Simulation summary

With r²SCAN+SOC, we obtain for the (11-20) surface of La2YSc in R3m (5.3 Å film) (remark: doubtful: it includes the strain energy of another functional's geometry) an E_surf of 0.95 J/m2.
With hybrid DFT (HSE06), we obtain for SrP₂(001) in P2₁/c (11.9 Å thick film) (remark: doubtful: the run may have ended in a false, metastable or unconverged electronic or spin state) an electron work function of 3.92 eV.
Calculations on Y₃GaSe₆ in Cmc2₁ with hybrid DFT (HSE06) yield a computed energy band gap of 2.42 eV.
Calculations on MgHg₃S₃Se(112̄0) in R3m (10.4 Å thick film) with DFT (PBEsol) yield an E_surf of 0.30 J/m2.
Calculations on a 2D form of Zr₂NbTe₆ in C2/m (1 ML) with DFT (r2SCAN) yield an electron work function of 4.80 eV.
Calculations on a neutral Ba interstitial in Ba2AgZn3Sn4 in P-4m2 (30-atom cell) with GAM yield an electronic density of states near the Fermi level (within about 0.4 eV) of 0.370 states/eV per atom.
With hybrid DFT (HSE06), we obtain for Mo₂IrNiGe₂(001) in P4̄m2 (18.9 Å thick film) a computed energy band gap of 0.00 eV.
With r²SCAN+SOC, we obtain for Ca₂YZn₃(110) in P4/mmm (5.0 Å thick film) an electron work function of 3.08 eV.
Calculations on Cu_{Co} in Ca₂CoC₂N₂ in C2/c (substituted fraction x = 1/4) with DFT-LDA yield an electronic density of states near the Fermi level (within about 0.4 eV) of 0.245 states/eV per atom.
Calculations on BaMgO₂ in P3₁21 with hybrid DFT (HSE06) yield a computed energy band gap of 4.76 eV.
With DSH, we obtain for BaInSnH in P3m1 a computed largest gap near EF of 0.819 eV and a computed energy gap between occupied and unoccupied states of 0.819 eV.
With DFT (r2SCAN), we obtain for vanadium substituting for Ti (next to 3 C) in Ti₄Ga₂CN in P3̄m1 (substituted fraction x = 1/16) a lattice parameter a of 3.025 angstrom, a c lattice constant of 13.23 angstrom, a mean dopant–neighbour distance over the 3 closest atoms of 2.025 angstrom and a ΔV_atom/V_atom of -1.034 %.
Calculations on a (11-20) film of Ir2CoAl (about 8 Å thick, with Cu for the outermost Al) with DFT (r2SCAN) yield an electronic density of states near the Fermi level (within about 0.2 eV) of 0.812 states/eV per atom, a spin polarisation near the Fermi level of -8.85 % and a maximum spin magnetic moment on a single atom of 2.048 Bohr magnetons.
With PET-OMat-S (machine-learned potential), we obtain for neutral Pd_{Ni} in ScPd₂Ni in P4/mmm (32-atom supercell, referenced to the pure elements) an E_f of -0.60 eV.
Calculations on Rb₂CdSnTe₄(100) in I4̄2m (4.4 Å thick film) with HISS yield a computed energy band gap of 2.62 eV.
With PBEsol+DMFT, we obtain for neutral Va_{Ti} in TiV₂MoN₄ in P3m1 (periodic cell with 32 atoms) a largest long-lived d-shell local moment in the paramagnetic state of 0.315 Bohr magnetons and a maximum equal-time d-shell moment of 1.795 Bohr magnetons.